First-principles data

Calculations on Be substituting for Si in Zn2SiO4 (I-42d) (1 in 6) with HSE yield a calculated largest gap near E_F of 2.728 eV, a calculated HOMO-LUMO gap of 1.250 eV, a total magnetization of the cell of 2 μB and a largest local spin magnetic moment μ_spin of 0.404 μB. Experiment gives undoped Zn2SiO4 (willemite, R-3) a band gap of 5.4 eV. Calculations on the point defect Si_{N} in pyrite-type GeN2 (Pa-3) (1 in 16) with HSE yield a calculated largest gap near E_F of 1.924 eV and a calculated HOMO-LUMO gap of 0.000 eV. With HSE, we obtain for Lu2MoO6 (I-42m) a calculated largest gap near E_F of 5.055 eV and a calculated HOMO-LUMO gap of 5.055 eV. Calculations on the neutral point defect Vac_{Al} in Al2Se5 (C2/m) (42-atom cell) with HSE06+D3(BJ) (remark: doubtful: the moment doesn't fit the electron count, so bands are partly filled on this k-mesh) yield a calculated largest gap near E_F of 1.630 eV, a calculated HOMO-LUMO gap of 0.000 eV, a total magnetization of the cell of 0.500 μB and a largest local spin magnetic moment μ_spin of 0.082 μB. With HSE, we obtain for the neutral point defect Vac_{Tl} in Li2ThTl2S4 (C2/m) (36-atom cell) a calculated largest gap near E_F of 2.663 eV and a calculated HOMO-LUMO gap of 0.000 eV. Calculations on Bi substituting for Te in BeTe (R-3m) (1 in 26) with PBEsol+D3(BJ) yield a calculated largest gap near E_F of 2.199 eV and a calculated HOMO-LUMO gap of 0.000 eV. In experiments on undoped BeTe (zinc blende, F-43m), the band gap is 2.8 eV (300 K, indirect, optical reflection). Calculations on the neutral point defect O_{i} in YInSe2 (R3m) (28-atom cell) with LDA yield a calculated largest gap near E_F of 0.778 eV and a calculated HOMO-LUMO gap of 0.778 eV. Calculations on the point defect Mo_{Al} (6-fold site) in θ-Al2O3 (C2/m) (1 in 12) with LDA (remark: doubtful) yield a calculated largest gap near E_F of 2.379 eV. In experiments on undoped Al2O3 (θ, C2/m), the band gap is 7.4 eV. Calculations on Al6Ge5 (R-3c) with HSE yield a calculated largest gap near E_F of 0.835 eV and a calculated HOMO-LUMO gap of 0.835 eV. Calculations on PbC4O4 (I41/amd) with HSE yield a calculated largest gap near E_F of 4.539 eV and a calculated HOMO-LUMO gap of 4.539 eV. Calculations on the neutral point defect Vac_{I} (site 2 of 2) in CuGaCl2I2 (P1) (36-atom cell) with CAM-B3LYP yield a calculated largest gap near E_F of 4.316 eV, a calculated HOMO-LUMO gap of 4.316 eV, a total magnetization of the cell of 1 μB and a largest local spin magnetic moment μ_spin of 0.323 μB. Calculations on the neutral point defect Y_{Sc} (site 2 of 2) in YSc7N8 (Fm-3m) (32-atom cell) with HSE yield a calculated largest gap near E_F of 0.860 eV and a calculated HOMO-LUMO gap of 0.860 eV. With GGA-PBEsol, we obtain for double perovskite Sr2AlTaO6 (Fm-3m) a calculated largest gap near E_F of 3.586 eV and a calculated HOMO-LUMO gap of 3.586 eV. With HSE, we obtain for the point defect Se_{S} in Cu3NbS2Te2 (Cmm2) (1 in 8) a calculated largest gap near E_F of 1.762 eV and a calculated HOMO-LUMO gap of 1.762 eV. Calculations on the neutral point defect Al_{In} in Sc3In2AlN6 (P-3m1) (36-atom cell) with r²SCAN yield a calculated largest gap near E_F of 1.872 eV and a calculated HOMO-LUMO gap of 1.872 eV. Calculations on the neutral point defect Vac_{Te} (site 3 of 4) in MgCd6S3Te4 (R3m) (42-atom cell) with HSE yield a calculated largest gap near E_F of 0.776 eV and a calculated HOMO-LUMO gap of 0.776 eV.